Calculated properties

In at the Σ5 (210)[001] symmetric tilt grain boundary in fcc Cu, one solute atom per 0.86 nm² | DFT-r2SCAN (remark: this method missed its lab check) | segregation energy at the most stable site, relative to a substitutional site in bulk Cu (negative = favorable segregation) -0.85 eV